Calculated properties

With GGA-PBEsol, we obtain for the band of the O-H stretch of OH bonded to B (one mode per cell) at the reacting site before the step B-O-H* + HfCl4 → B-O-HfCl3* + HCl (earlier: BCl3 binds at O-H and loses Cl as HCl, then H2O replaces the grafted group's Cl with OH, releasing HCl (twice)) on (101) surface of α-cristobalite SiO2 with 4.9 Q³ silanols/nm² (simulation cell of 1.6 nm²) a mean length of the stretching bonds of 0.973 Å.
With rev-vdW-DF2, we obtain for the band of the symmetric N-H stretch of weakly hydrogen-bonded NH2 bonded to Hf and Si (the lower in wavenumber of 2 such; one mode per cell) at the reacting site after the step N-HfCl2(NH2)* + NH3 → N-HfCl(NH2)2* + HCl (earlier: HfCl4 binds at N-H and loses Cl as HCl, then NH3 replaces the grafted group's Cl with NH2, releasing HCl) on β-Si3N4(0001) surface terminated with 6.0 NH2 and 6.0 NH per nm² (simulation cell of 1.5 nm²) (remark: the product may have lower forms) a mean length of the stretching bonds of 1.031 Å.